Calculated properties

crystal  system  functional  remark  principal ¹⁷⁷Hf hyperfine value (smallest in size) [MHz]  principal ¹⁷⁷Hf hyperfine value (middle in size) [MHz]  principal ¹⁷⁷Hf hyperfine value (largest in size) [MHz]
m-HfO<sub>2</sub>  N–Sn complex (NO–SnHf), charge +2, spin 1/2, on the O site with 3 Hf at a mean 2.08 Å, about C1 symmetry, nucleus: Hf with 6 O at 2.05 to 2.23 Å and 1 N at 2.24 Å, 2.24 Å from the atom with the most spin  DFT-HSE06  the isotropic part lacks core polarization  -14.3  -15.0  -17.2